Simulation summary

With BEEF-vdW, we obtain for a (100)-oriented surface of CoVO₄ (C2/m) (film thickness 5.5 Å) (remark: doubtful: it includes the strain energy of another functional's geometry) a specific surface energy of 0.58 J/m².
With r2SCAN, we obtain for a (110)-oriented surface of MgNiSi (Pnma) (film thickness 10.1 Å) an electronic density of states near the Fermi level (within about 0.2 eV) of 0.449 states/eV per atom.
With PET-OMAD-S (machine-learned potential), we obtain for Re substituting for Nb in Nb₃In (Pm3̄n) (1/24 substitution) a substitution energy of 0.18 eV.
With PBEsol, we obtain for Ta₃Si (I4̄) an E_form of -0.44 eV atom⁻¹. In the lab, Ta3Si (P42/n) shows a formation enthalpy of -37 kcal/mol (298 K).
With PET-MAD-S 1.6 (machine-learned potential), we obtain for a neutral Ta interstitial in TaP (I4₁md) (36-atom cell, Ta-rich growth conditions) a ΔE_f of 6.60 eV.
With HSE06, we obtain for In substituting for Sc in Sc₂TiSnN (P4/mmm) (1/12 substitution) a substitution energy of 3.49 eV.
With rev-vdW-DF2, we obtain for Si substituting for In in chalcopyrite AgInS₂ (I4̄2d) (1/8 substitution) (remark: doubtful: it includes the strain energy of another functional's geometry) a substitution energy of 0.72 eV.
Calculations on Cr₂Pd₃Pt₅ (Pm) with PBEsol (remark: not the ground state) yield a cell volume per atom of 14.4 Å³/atom.
Calculations on neutral Pt on the Si site (site 1 of 3) in Y₂PtNi₃Si₄ (P4̄m2) (30-atom supercell, referenced to the pure elements) with r2SCAN+SOC (remark: doubtful: it includes the strain energy of another functional's geometry) yield a ΔE_f of 0.77 eV.
With optB88-vdW, we obtain for Zr₄Ag₃Pd₅Sn₄ (P4̄3m) (remark: doubtful: it includes the strain energy of another functional's geometry) an E_form of -0.40 eV atom⁻¹.
Calculations on Si₅C₃ (P3m1) with LDA yield an electronic density of states near the Fermi level (within about 0.4 eV) of 0.208 states/eV per atom.
With HSEsol, we obtain for Hf₂Zr₄TiN₇ (Cm) an electronic density of states near the Fermi level (within about 0.4 eV) of 0.290 states/eV per atom.